Calculated properties

crystal  space group  functional  mean atomic volume [Å³/atom]
Cd2Mg5O7  R3m  MACE-MPA-0 (machine-learned potential)  13
LaSe2  C2/m  DFT (LDA)  28